First-principles data

We ran r²SCAN+rVV10 on the band of the symmetric C-H stretch of CH3 bonded to N (one mode per cell) at the reacting site after the step SiMe3(NMe2) → SiMe3* + NMe2* on bare (-111) surface of monoclinic HfO2 (slab model with a cell area of 1.3 nm²) (remark: not checked against measurements; the product may have lower forms) and found that its infrared intensity per cell for polarization perpendicular to the surface is 13 km/mol.